Calculated properties

Hf5Fe2Cu (space group P3m1) by r²SCAN -> formation energy from the elements -0.10 eV per atom
Nb4ReZnSi9 (space group C2) by r²SCAN -> elastic shear modulus 141.7 GPa, Young's modulus E 340 GPa
2H-InCuO₂ (space group P6₃/mmc) by r2SCAN+U+rVV10 -> elastic shear modulus 38 GPa, Young's modulus E 104 GPa
TlNaBr₄ (space group P2₁/c), (10-3)-oriented surface by r2SCAN+rVV10 -> surface energy per unit area 0.19 J/m2